Crystal; Space group; Case; Theory; Result
Hf0.975Si0.025O2; P21/c; random alloy; r²SCAN; "mixing energy 15.7 meV/atom; interaction parameter 1.934 eV per shared site; density 9.95 g/cm³; volume above Vegard's law 0.6 %"
Sc0.25Ta0.75CoGe; Pnma; random alloy; r²SCAN; "mixing energy 15.3 meV/atom; interaction parameter 0.245 eV per shared site; density 10.9 g/cm³; volume above Vegard's law -0.2 %"
Ga0.1In0.9TaO4; P2/c; random alloy; r²SCAN; "mixing energy 5.2 meV/atom; interaction parameter 0.344 eV per shared site; density 8.24 g/cm³; volume above Vegard's law 0.0 %"
LuV0.5Ni0.5O3; Pnma; random alloy; r2SCAN+U; "mixing energy -98.6 meV/atom; interaction parameter -1.972 eV per shared site; net spin moment 0.30 μB/atom; density 8.57 g/cm³; volume above Vegard's law 1.4 %"